First-principles data

| crystal | case | theory | remark | increase in s-electron count within the atomic sphere relative to the same atom without the defect |
|---|---|---|---|---|
| a-InZnO (In:Zn = 1:5) | Zn atom (with a share of the trapped electrons; neighbours O at 1.95 and 2.00 Å; nearest metal Zn at 2.42 Å; 1.94 Å from the defect) at an O vacancy holding one H (charge -1; as H on metal; the missing O was bonded to 4 Zn; nearest metals Zn at 1.8 Å, Zn at 1.9 Å, Zn at 2.2 Å, Zn at 2.8 Å and Zn at 3.4 Å) | r2SCAN | a learned potential made the glass; it may ionize in a larger cell; metals trap two of the electrons, and in HSE06 such forms are almost never as stable as charge +1 | 0.12 |